Simulation summary

ThBiSb (space group P4/nmm, No. 129)
functional: r2SCAN+rVV10
states at the Fermi level: 0.32 per eV per atom

Zr₃Pd₂PtIn₃ (space group P6̄2m, No. 189)
functional: r²SCAN
reflectance (450 nm): 49 %
reflectance (550 nm): 56 %
reflectance (633 nm): 58 %
reflectance (650 nm): 59 %